Computed values

An O atom (neighbours Ga at 1.82 Å (which has 4 O), Zn at 1.90 Å (4 O), Ga at 1.92 Å (3 O); 3.29 Å from the defect) at an O vacancy holding one H (charge -1; as H on metal; the missing O was bonded to 1 In and 2 Ga; nearest metals Ga at 1.7 Å, In at 1.8 Å, Ga at 2.3 Å, Ga at 3.2 Å and Ga at 3.3 Å) in non-crystalline In–Ga–Zn oxide with [In]:[Ga]:[Zn] = 1:4:1 was studied in DFT (r2SCAN) (remark: such values missed their lab check; a learned potential made the glass; metals trap two of the electrons, and in HSE06 such forms are almost never as stable as charge +1), where its ¹⁷O quadrupole coupling constant (C_Q) equals 4.58 MHz and its asymmetry parameter of the nuclear quadrupole interaction equals 0.16.